Calculated properties

| Crystal | Case | Functional | Remark | Result |
|---|---|---|---|---|
| Ga vacancy-3H complex in the near-interface region of Al₂SiO₅ on GaN(0001) | 3.5 Å from the Al₂SiO₅/Ga-face GaN(0001) interface (interface 1), on the GaN side | TASK | one site in one model; one charge is only metastable; includes a wider rearrangement of the stack; an unsure charge correction; its depth differs with its charge; the same calculation in HSE06 missed its lab check | transition level above valence band of GaN (+2/+1) -1.77 eV |
| first transition state in the aqueous cleavage of the Si-C bond of Si(OH)2F-CH3 (a cluster model of a low-k organosilicate) by water (helped by ethylenediamine) | 3 further explicit waters, etchant at 1 mol/L, associative path; at this point: Si-O forms and 2 H transfers | ωB97M-V/SMD//B3LYP-D4 | - | Si-C Wiberg bond order (bond to the leaving group) 0.80; intrinsic atomic orbital charge on the central Si 1.84 e; intrinsic atomic orbital charge on the leaving C -0.93 e; Si-O Wiberg bond order (forming bond) 0.21 |
| amorphous In-Zn mixed oxide with a molar In-to-Zn ratio of 1:2 | O atom (bonded to 2 In and 2 Zn; to 2 In and 1 Zn without the defect; 2.75 Å from the defect) at interstitial H (charge -1; as a hydroxyl; nearest metals Zn at 2.4 Å, Zn at 2.4 Å, Zn at 2.4 Å, Zn at 2.4 Å and In at 2.5 Å) | HSE06 on r2SCAN geometries | such values missed their lab check; a learned potential made the glass; it may ionize in a larger cell; metals trap two of the electrons, and in HSE06 such forms are almost never as stable as charge +1 | quadrupole coupling C_Q of ¹⁷O 2.51 MHz |
| otherwise bare GaAs(110) | reaction AsH3(g) + CH3* → AsH2* + CH4(g) (exchange with a surface group; the molecule's H atom bonds to the surface group's C atom, and the rest of the molecule stays on the surface) at a surface Ga atom, next to an H-covered As atom, in-plane cell area 1.35 nm² | RPBE//r2SCAN+rVV10 | not checked against measurements | adsorption energy before reaction (negative if bound) -0.02 eV; reaction energy (from the separated reactants to the separated products) -0.84 eV; reaction energy (from the separated reactants to the adsorbed products, before desorption) -0.67 eV; desorption energy of the gaseous product -0.17 eV |
| Pca2_1 ZrO₂:Mg with 3.12% Mg on the cation sublattice and 1.56% compensating plus 1.56% uncompensated V_O on the O sublattice | no applied stress, one SQS realization with cell contents Zr₃₁MgO₆₂ | r2SCAN+rVV10 | - | mean Born effective charge of Mg 2.34 e; mean Born effective charge of Zr 5.29 e; mean Born effective charge of O -2.68 e |
| CdF2(111) | ligand transfer F* + SiHCl(CH3)2 → Cl* + SiHF(CH3)2, which hands Cl to a top Cd atom (originally bonded to 7 F), 1.50 nm² cell | RPBE//r2SCAN+rVV10 | r2SCAN+rVV10 missed its lab check on barriers; a more strongly bound state lies off this path | overall barrier (largest rise from any state to a later one, desorption included) 0.93 eV |
| calcium-doped Hf₀.₂₅Zr₀.₇₅O₂, antipolar orthorhombic phase (Pbca), 6.25% of cation sites doped, 3.12% of oxygen sites vacant as compensation | no applied stress, one SQS realization with cell contents Zr₂₃Hf₇Ca₂O₆₂ | GGA-PBEsol | not checked against measurements | energy relative to the polar Pca21 phase -13.7 meV per formula unit |
| perovskite-structured NaTaO₃ | (111) film, +2% epitaxial strain, P21/c structure, pseudocubic cell with a ≤ b ≤ c | GGA-PBEsol | not checked against measurements | lattice constant a 3.923 Å; lattice constant b 3.923 Å; lattice constant c 3.930 Å; volume per formula unit 60.46 Å³; mean bond angle at the anions that join octahedra 161.1 degrees; largest deviation of a cell angle from 90° 1.3 degrees |
| β-Si3N4(0001) with 6.0 NH2 and 6.0 NH per nm² | band of the antisymmetric N-H stretch of NH2 bonded to Hf and N (one mode per cell) at the reacting site after the step N-HfCl3* + N2H4 → N-HfCl2(NHNH2)* + HCl (earlier: HfCl4 binds at N-H and loses Cl as HCl), 1.5 nm² cell | GGA-PBEsol | not checked against measurements; the product may have lower forms; rough, from few k-points | infrared intensity (per cell, summed over both in-plane directions) 6.4 km/mol |
| amorphous SiO2 between Mo(110) electrodes with 1.8 more O per nm² | interstitial F (1.7 Å into the amorphous SiO2 from the electrode's outer plane; nearest its centre are F at 0.0 Å, Mo at 2.1 Å and Mo at 2.1 Å) in a stack | PBEsol on r2SCAN geometries | atoms' shifts narrowly missed their lab check; one small model of the interface; the stack has a lower, rebuilt form | initial-state Mo 3d binding-energy shift caused by the defect (mean over 2 atoms 2.1 Å from the defect's centre) 0.29 eV; initial-state O 1s binding-energy shift caused by the defect (one atom 2.8 Å from the defect's centre) -0.02 eV; initial-state Mo 3d binding-energy shift caused by the defect (one atom 3.0 Å from the defect's centre) -0.05 eV; initial-state O 1s binding-energy shift caused by the defect (one atom 3.1 Å from the defect's centre) -0.01 eV; initial-state O 1s binding-energy shift caused by the defect (one atom 3.2 Å from the defect's centre) -0.01 eV; initial-state O 1s binding-energy shift caused by the defect (one atom 3.3 Å from the defect's centre) -0.05 eV |
| the reaction CoCp(CO)2(g) + 2 SiH2Cl2(g) → CoSi2(s) + 5/2 C2H2(g) + 2 CO(g) + 4 HCl(g) | - | r2SCAN+rVV10//rev-vdW-DF2 | this method missed its lab check, putting depositions too far uphill | electronic reaction energy 8.90 eV; reaction free energy with each gas at 1 bar (200 °C) 4.78 eV; reaction free energy with each gas at 1 bar (300 °C) 4.01 eV; reaction free energy with each gas at 1 bar (400 °C) 3.23 eV |
| monoclinic zirconium dioxide | substitutional silver on the zirconium site, charge -2, spin 1/2, about C1 symmetry, nucleus: Zr with 7 O at 1.97 to 2.28 Å, 3.84 Å from the atom with the most spin | PBEsol on HSE06 geometries | hardly checked against measurements for such a metal; the isotropic part is numerically unsure by about 3 MHz; the isotropic part lacks core polarization | isotropic ⁹¹Zr hyperfine coupling a -5.03 MHz |
| sphalerite zinc(II) selenide | substitutional nitrogen on the selenium site, net charge -1 per defect, number density 1 x 10^20/cm^3, scattering by free charge carriers excluded | HSE06 (partly with r2SCAN force constants) + T-matrix and Boltzmann transport | the same calculation in r2SCAN missed its lab check on dopants that give free carriers; the defect's scattering is probably a little low | mean phonon-defect scattering rate from the force-constant change alone (0.5 THz) 0.015 ns⁻¹; mean phonon-defect scattering rate from the force-constant change alone (1 THz) 0.46 ns⁻¹; mean phonon-defect scattering rate from the force-constant change alone (1.5 THz) 5.0 ns⁻¹; mean phonon-defect scattering rate from the force-constant change alone (2 THz) 30 ns⁻¹; mean phonon-defect scattering rate from the force-constant change alone (3 THz) 100 ns⁻¹ |
| polar orthorhombic (Pca21) ZrO2 with La on 12.5% of the cation sites and W on 6.25% of the cation sites | stress-free, one quasi-random Zr26La4W2O64 cell, uniform polarization reversal with oxygen crossing the cation planes, through Pbcm | r2SCAN+rVV10 | - | volume per cation site (at the transition state) 34.60 Å³; computed band gap (at the transition state) 2.53 eV |
| 5 Mo(CO)₆ + 3 SiHCl₃ + 3 H₂ → Mo₅Si₃ + 30 CO + 9 HCl (Mo₅Si₃ solid, all other species gaseous) | - | ωB97M-V with measured sublimation enthalpies and rev-vdW-DF2's formation energy of the solid | this method missed its lab check | reaction enthalpy at 298 K 14.59 eV |
| bare Cu2O(111) | surface Cu atom (bonded to H and O; 0.8 Å below the adsorbate-free surface's top heavy atom) beside reacted SiH3(NiPr2) (split into C6H16NSi (on Cu and O) and H (on Cu)), coverage 0.81 per nm² | HSE06 ΔSCF on r2SCAN+rVV10 geometries | its lab check passed, but had no case like this; another termination may be more stable; the surface is metastable, as it has a lower form; includes a rearrangement of the slab; its calibration, in a metal, may not carry over; other products may be lower; less sure for a transition metal in a compound | core-level Cu 2p3/2 binding energy (from the vacuum level of the adsorbate-free surface, calibrated to one measured line) 938.04 eV |